Ga₀.₀₆₂₅Al₀.₉₃₇₅As/Ge₀.₉₆₈₇₅Si₀.₀₃₁₂₅, strained to Ge (110) was studied in HSE06 + SOC, where its VBO (Ga0.0625Al0.9375As − Ge0.96875Si0.03125) equals -1.19 eV, its calculated band gap of Ga0.0625Al0.9375As equals 1.96 eV and its calculated band gap of Ge0.96875Si0.03125 equals 0.724 eV.

Within r2SCAN+rVV10, HfN(100) on top of RbI(100) is found to have a shortest distance across the interface of 3.40 angstrom and an interfacial dipole energy of 0.665 eV.

Ibam V6Si5(110) on Pnma Ca2Ge(100), fit 2 was studied in r2SCAN+rVV10, where its shortest distance across the interface equals 2.35 angstrom and its interfacial dipole energy equals 2.95 eV.

hexagonal C(0001) on top of GeAsSe(001) was studied in r2SCAN+rVV10 (remark: this method failed a lab check: work of separation), where its work of separation (WoS) equals 0.206 J m-2.

Rb₂HgO₂(001) on top of tetragonal BaTiO₃(100) was studied in r2SCAN+rVV10, where its work of separation (WoS) equals 1.63 J m-2, its shortest distance across the interface equals 2.13 angstrom and its interfacial dipole energy equals -4.87 eV.

NaBr(100) on top of AlSb(100), coincidence cell 2 was studied in r2SCAN+rVV10, where its work of separation (WoS) equals 0.249 J m-2, its shortest distance across the interface equals 2.53 angstrom and its interfacial dipole energy equals -0.911 eV.

Rh₂Ge on CdZnTe₂(001) was studied in r2SCAN with HSE06 band edges (remark: this method failed a lab check: a barrier's change between two contacts on one III–V crystal; this method failed a lab check: a barrier's change between two nitrides or other such compounds on Si or Ge), where its ΦBn equals 0.949 eV and its ΦBp equals 0.528 eV.

a film of MoO₃(100) on SnTe(110) was studied in r2SCAN+rVV10 with HSE06 band edges, where its VBO (MoO₃ − SnTe) equals -3.27 eV and its CBO (MoO₃ − SnTe) equals -0.319 eV.

Within r2SCAN+rVV10, HfB₁₂(100) on top of Sb₂Te₃(0001) (remark: this method failed a lab check: work of separation) is found to have a work of separation (WoS) of 0.921 J m-2.

Within r2SCAN+rVV10 with HSE06 band edges, the WSi₂N₄/CdI₂ vdW heterojunction (remark: this method failed a lab check: barrier for holes) is found to have a VBO (CdI₂ − WSi₂N₄) of -0.965 eV.

Within r2SCAN+rVV10 with HSE06 band edges, a film of Cu₃TaTe₄(100) on Sr₂Ta₂O₇(010) is found to have a VBO (Cu₃TaTe₄ − Sr₂Ta₂O₇) of 2.58 eV and a CBO (Cu₃TaTe₄ − Sr₂Ta₂O₇) of -0.142 eV.

Within r2SCAN+rVV10 with HSE06 band edges, Au(111) on top of TiS₂(0001) (remark: this method failed a lab check: a barrier's change between two metals on one substrate) is found to have a ΦBn of 0.270 eV and a ΦBp of 0.345 eV.